Simulation summary

formula, system, functional, remark, "coating thickness t (highest atom of the surface before coating to highest atom of the monolayer, H ignored) [angstrom]"
unfunctionalized RuAl(110), "ordered monolayer of the thiol C11H24OS (R-SH → RS* + ½ H2, R = 11-hydroxyundecyl), 5.32 molecules per nm², 2 per cell", rev-vdW-DF2, this kind of calculation missed its lab check; r2SCAN+rVV10's magnetism here may be an artefact, 16.6
"bare tetragonal SrTiO3(001), TiO2-ended", "ordered monolayer of the phosphonic acid C6H7O3P (R-PO(OH)2 → RPO3H* + H*, R = phenyl, H* on a surface anion), 4.95 molecules per nm², 3 per cell", rev-vdW-DF2, "this kind of calculation missed its lab check; not every molecule is bonded to the surface; protons moved, so the layer isn't quite the equation's product", 7.5
adsorbate-free rutile-type TiO2(110), "ordered monolayer of the thiol C10H5F17S (R-SH → RS* + H*, R = 1H,1H,2H,2H-perfluorodecyl, H* on a surface anion), 3.49 molecules per nm², 2 per cell", rev-vdW-DF2, "this kind of calculation missed its lab check; sensitive to the slab's thickness; protons moved, so the layer isn't quite the equation's product", 13.5
pristine Ni(111), "ordered monolayer of the phosphonic acid C12H24F3O3P (R-PO(OH)2 → RPO3H* + ½ H2, R = 12,12,12-trifluorododecyl), 3.85 molecules per nm², 1 per cell", rev-vdW-DF2, this kind of calculation missed its lab check, 14.0
bare Ta(110), "ordered monolayer of the phosphonic acid C4H11O3P (R-PO(OH)2 → RPO3* + H2, R = butyl), 4.35 molecules per nm², 1 per cell", rev-vdW-DF2, this kind of calculation missed its lab check, 7.2
bare MgO(100), "ordered monolayer of the alcohol C12H26O (R-OH → RO* + H*, R = dodecyl, H* on a surface anion), 3.79 molecules per nm², 1 per cell", rev-vdW-DF2, "this kind of calculation missed its lab check; protons moved, so the layer isn't quite the equation's product", 12.1
unfunctionalized AlN(10-10), "ordered monolayer of the alcohol C10H5F17O (R-OH → RO* + H*, R = 1H,1H,2H,2H-perfluorodecyl, H* on a surface anion), 2.16 molecules per nm², 1 per cell", rev-vdW-DF2, this kind of calculation missed its lab check, 9.3
pristine Ag(111), "ordered monolayer of the phosphonic acid C10H6F17O3P (R-PO(OH)2 → RPO3* + H2, R = 1H,1H,2H,2H-perfluorodecyl), 2.32 molecules per nm², 1 per cell", rev-vdW-DF2, this kind of calculation missed its lab check, 11.4
unfunctionalized TiN(100), "ordered monolayer of the thiol C6HF5S (R-SH → RS* + ½ H2, R = pentafluorophenyl), 3.74 molecules per nm², 2 per cell", rev-vdW-DF2, this kind of calculation missed its lab check, 7.2
pristine Au(111), "ordered monolayer of the phosphonic acid C11H25O3P (R-PO(OH)2 → RPO3H* + ½ H2, R = undecyl), 3.92 molecules per nm², 2 per cell", rev-vdW-DF2, this kind of calculation missed its lab check; without the herringbone reconstruction, 13.5
unfunctionalized TiC(100), "ordered monolayer of the amine C4H11N (R-NH2 → RNH2*, R = butyl), 5.36 molecules per nm², 1 per cell", rev-vdW-DF2, this kind of calculation missed its lab check, 6.9
unfunctionalized GaN(10-10), "ordered monolayer of the phosphonic acid C11H26NO3P (R-PO(OH)2 → RPO3H* + H*, R = 11-aminoundecyl, H* on a surface anion), 2.43 molecules per nm², 2 per cell", rev-vdW-DF2, "this kind of calculation missed its lab check; protons moved, so the layer isn't quite the equation's product", 9.4
"bare WC(0001), ending in W", "ordered monolayer of the amine C10H6F17N (R-NH2 → RNH2*, R = 1H,1H,2H,2H-perfluorodecyl), 3.42 molecules per nm², 1 per cell", rev-vdW-DF2, this kind of calculation missed its lab check, 14.2
pristine Pt(111), "ordered monolayer of the phosphonic acid C4H11O3P (R-PO(OH)2 → RPO3H* + ½ H2, R = butyl), 4.28 molecules per nm², 2 per cell", rev-vdW-DF2, this kind of calculation missed its lab check, 7.1
"4H-SiC(0001), with one OH on each top Si atom", "ordered monolayer of the silanetriol C11H26O4Si (O-H* + R-Si(OH)3 → O-Si(OH)2R* + H2O, R = 11-hydroxyundecyl), 4.88 molecules per nm², 2 per cell", rev-vdW-DF2, this kind of calculation missed its lab check; on the hexagonally stacked one of this polytype's two terraces; the silanes aren't cross-linked, 16.0
pristine Al(111), "ordered monolayer of the thiol C11H24S (R-SH → RS* + ½ H2, R = undecyl), 3.63 molecules per nm², 1 per cell", rev-vdW-DF2, this kind of calculation missed its lab check, 11.6